Calculated properties

| Crystal | Space group | Theory | Result |
|---|---|---|---|
| LaCuOS | P4/nmm | GGA-PBEsol | formation energy -2.14 eV per atom |
| RhCr | P4/mmm | r²SCAN | calculated band gap 0.00 eV |